Computed values

Calculations on a Ga-on-Si substitution (GaSi) (site 2 of 2) in ordered Hf0.5Zr0.5SiO4 (space group I-4m2) (1-in-6 replacement) with r2SCAN meta-GGA (remark: doubtful: it includes the strain energy of another functional's geometry) yield a substitutional energy of 6.42 eV.